DFT results

r2SCAN+U gives the lithium vanadium fluoride LiVF$_3$ [#161] a frozen-geometry energy gain of ferromagnetic over antiparallel order of 1.2 meV per magnetic atom, a Δ(E_↑↓ − E_↑↑) per 1% increase in cell volume of -0.01 meV per magnetic atom, a moment magnitude with parallel spin alignment relative to that with antiparallel alignment of 1.00 and a relative volume difference between parallel and antiparallel spin alignments (parallel minus antiparallel) of 0.00 %.
r2SCAN predicts that batisite (Na$_2$BaTi$_2$Si$_4$O$_{14}$) [#46] has an E$_{form}$ of -3.05 eV per atom.